Calculated properties

| Formula | System | Theory | Remark | Harmonic wavenumber [cm-1] |
|---|---|---|---|---|
| α-cristobalite SiO₂(101) slab bearing 4.9 single silanols (≡Si-OH) per square nanometer of surface | band of the Mo-C stretch of CH2 bonded to C and Mo (one mode per cell) at the reacting site after the step O-MoCl4* + AlEt3 → O-MoEtCl3* + AlEt2Cl (earlier: MoCl5 binds at O-H and loses Cl as HCl), cell covering 1.6 square nanometres | rev-vdW-DF2 | such values missed their lab check in r2SCAN+rVV10; the product may have lower forms | 509 |